First-principles data

SevenNet-0 (machine-learned potential) predicts that Cs₂PdHgI₃Cl₃ [Fmm2, orthorhombic] (remark: doubtful: the cell and its end members may not have kept one structure) has an energy of mixing from Cs2PdHgCl6 and Cs2PdHgI6 in the I4/mmm structure of 9.046 meV/atom.